Calculated properties

Within HSE, Hf-site Mo in free-standing 1T-HfSe2 single layer (remark: the spin is unsure; a carrier spreads over the cell; such sites, shapes and spins missed their lab check) is found to have a net spin polarization N_↑ − N_↓ in the 0 charge state of 4 μ_B. Within RPBE//rev-vdW-DF2, OH* → H* + O* on Si-terminated Mo5Si3(110) (remark: not checked against measurements) is found to have an energy change of the surface reaction, each species adsorbed on its own of -0.58 eV.